compound & space group & functional & ν of the strongest IR band [cm-1] & intensity of the strongest infrared line [km/mol] & sum of IR intensities [km/mol] & wavenumber of the highest-lying longitudinal polar phonon [cm-1] \\
\hline
SrZrGeO5 & C2/c & r2SCAN & 512 & 1654 & 7731 & 821 \\